* BiSc6As2Se3 (C2/m): r2SCAN meta-GGA average Sc Bader charge 1.62 e, average Bi Bader charge -1.50 e, average As Bader charge -1.87 e, average Se Bader charge -1.49 e
* Sc2Y (Cmcm): r2SCAN meta-GGA average Sc Bader charge -0.03 e